Simulation summary

bare Cu(111) surface, RuO4 adsorbed on a full inhibitor layer of diethyl sulfide (bound by Et2S → C4H9S* + ½ H2; 2.7 per nm²), A = 1.48 nm² per cell; rev-vdW-DF2//r2SCAN+rVV10 (remark: not checked against measurements; the inhibitors move aside, over an unknown barrier); molecular adsorption energy (negative if bound): -2.65 eV
amorphous Al2O3 surface with an OH density of 7.2 nm⁻², bis(cyclopentadienyl)cobalt adsorbed, A = 1.11 nm² per cell; r2SCAN+rVV10 (remark: not checked against measurements; one patch of a glass that a learned potential made; the slab has a lower form); molecular adsorption energy (negative if bound): -0.88 eV
native oxide of tungsten, modeled as amorphous WO3 with 4.1 OH per nm², (ethylcyclopentadienyl)(pyrrolyl)ruthenium adsorbed, A = 1.46 nm² per cell; HSE06-D3(BJ)//r2SCAN+rVV10 (remark: not checked against measurements; one patch of a glass that a learned potential made); molecular adsorption energy (negative if bound): -1.60 eV
amorphous InGaZnO4 surface with an OH density of 6.9 nm⁻², aniline adsorbed, A = 1.16 nm² per cell; r2SCAN+rVV10 (remark: not checked against measurements; one patch of a glass that a learned potential made; the slab has a lower form); molecular adsorption energy (negative if bound): -1.28 eV
hydroxylated monoclinic ZrO2(-111), with 4.5 bridging OH per nm², carrying the product of O-H* + RuCp2 → O-Ru(C5H5)* + CpH, H2 adsorbed, A = 1.33 nm² per cell; ωB97M-V//r2SCAN+rVV10 (remark: not checked against measurements; the precursor's own reaction is doubtful); molecular adsorption energy (negative if bound): -0.11 eV
bare Mo(110), tetrakis(tert-butoxo)hafnium adsorbed, 1.54 nm² cell; RPBE//r2SCAN+rVV10 (remark: not checked against measurements); molecular adsorption energy (negative if bound): 1.74 eV
bare W(110) surface, HfI4 adsorbed on a full inhibitor layer of butanal (bound by butanal → C4H7O* + ½ H2; 4.0 per nm²), less one molecule per cell,, A = 1.48 nm² per cell; optB88-vdW//r2SCAN+rVV10 (remark: not checked against measurements); molecular adsorption energy (negative if bound): -1.78 eV
amorphous Si3N4 with 4.3 NH2 and 4.3 NH per nm², carrying the product of N-H* + Ru(EtCp)2 → N-Ru(EtCp)* + EtCpH, H2 adsorbed, A = 1.16 nm² per cell; rev-vdW-DF2//r2SCAN+rVV10 (remark: not checked against measurements; one patch of a glass that a learned potential made; the precursor's own reaction is doubtful; the slab has a lower form); molecular adsorption energy (negative if bound): -0.09 eV